compound	space group	case	theory	remark	result
scandium hafnium antimonide (ScHfSb)	P4/nmm	neutral antisite antimony on the scandium sublattice, relative to the pure elements, supercell of 24 atoms	DFT-HSE06	doubtful: it includes the strain energy of another functional's geometry	E_form 2.88 eV
Zr₆MnIn₂ intermetallic	P6̄2m	-	PET-OMat-S (machine-learned potential)	-	K_0 92 GPa
Ta4Ti3C7	R3m	Ag substituting for Ti (site 3 of 3), 16.7% Ag	DFT-r2SCAN	-	near-Fermi-level density of states (DOS, window half-width ≈ 0.4 eV) 0.281 states/eV per atom
Pb₃Sn₂S₃Se₂	I4mm	(1 1 0) slab, thickness t = 11.8 Å	SCAN	-	VBM depth below vacuum 4.53 eV